Simulation summary

Calculations on a bilayer of GaSe-type Ga2SSe (Se-Ga-Ga-S from the bottom) on SnS2 in AbC BccB stacking (anion positions in capital letters, lowest plane first, strained to remove the lattice mismatch) with optB86b-vdW (remark: not checked against measurements; sensitive to the choice of valence shells) yield an energy relative to AbC AbbA stacking of 2.38 meV per unit cell and a vertical separation between the closest atomic planes of neighboring layers of 3.115 Å.